Calculated properties

According to ωB97X-D3(BJ), gaseous SiF(NH2)3⁺ (doublet, cation of: triaminofluorosilane) has a lowest Hirshfeld spin population on one amido ligand of 0.00 and a highest Hirshfeld spin population on one amido ligand of 0.49.
According to ωB97X-D3(BJ), gaseous SiMe(NH2)3⁺ (doublet, cation of: triamino(methyl)silane) has a lowest Hirshfeld spin population on one amido ligand of 0.01 and a highest Hirshfeld spin population on one amido ligand of 0.49.
At the ωB97X-D3(BJ) level, gaseous ZrCp(NH2)3⁺ (doublet, cation of: triamido(cyclopentadienyl)zirconium) shows a lowest Hirshfeld spin population on one amido ligand of 0.02 and a highest Hirshfeld spin population on one amido ligand of 0.79.
At the ωB97X-D3(BJ) level, gaseous ZrCl2(NH2)2⁺ (doublet, cation of: diamidodichlorozirconium) shows a lowest Hirshfeld spin population on one amido ligand of 0.51 and a highest Hirshfeld spin population on one amido ligand of 0.55.